| compound | symmetry | case | observed | functional | result |
|---|---|---|---|---|---|
| Mo3Ni2Si3 | Cmcm, No. 63 | - | - | r2SCAN | bulk modulus 240 GPa |
| CuSe | P-3m1 | no spin | CuSe (P63/mmc): cohesive energy = 603 kJ/mol (heats of formation); CuSe (klockmannite, P63/mmc): density = 6.128 g/cm³ (298 K, X-ray cell volume) | r2SCAN+rVV10 | density 6.10 g/cm³; cohesive energy 3.61 eV/atom; states at Fermi level 0.509 per eV per atom |
| SrPtSe2 | P21/c, No. 14 | - | - | r2SCAN | volume 26.0 Å³ per atom |
| Y2Cu2O5 | Pbam, No. 55 | - | - | r2SCAN+U | density 6.35 g/cm³; energy above competing phases 132 meV/atom |